Simulation summary

| Compound | Case | Theory | Remark | ΔQ (+1/0) [amu^½ Å] | Maximum atomic displacement between charge states +1 and 0 [Å] |
|---|---|---|---|---|---|
| Si | interstitial Ca atom (Ca(i)), net magnetization 1 μB (q = +1), 2 μB (q = 0) | DFT-r2SCAN | the spin is unsure | 0.37 | 0.03 |
| 4H-SiC | interstitial Ta atom (Ta(i)), net magnetization 0 μB (q = +1), 1 μB (q = 0) | DFT-r2SCAN | - | 3.47 | 0.41 |